DFT results

With optB86b-vdW, we obtain for Y3Au4As4 in Immm (remark: doubtful: it includes the strain energy of another functional's geometry) a formation energy of -0.66 eV/atom.

With HSE06, we obtain for CuInS2 in Aem2 (remark: doubtful: it includes the strain energy of another functional's geometry) an energy relative to the I-42d order of 39.46 meV/atom.